When the (110) surface plane of calcium gold germanide Ca3Au4Ge2 (space group C2/m) (slab thickness = 8.2 Å) is calculated with optB88-vdW, the E_vac − EF is 3.67 eV.
We ran DFT-HSE06 on the (010) surface plane of intermetallic Mg6InGa5 (space group C2/m) (slab thickness = 19.3 Å) and found that its E_vac − EF is 3.81 eV.
We ran GW (G0W0 from r2SCAN) on Se at the F position (SeF) (3-fold site) in KH4F5 (space group I4_1/a) (1 out of 20) (remark: doubtful) and found that its computed largest energy gap near the Fermi level is 5.227 eV.
We ran DFT (LDA) on the (001) surface plane of intermetallic ZrGa2Al3 (space group C2/c) (slab thickness = 11.7 Å) (remark: doubtful: it includes the strain energy of another functional's geometry) and found that its specific surface energy is 1.05 J/m^2.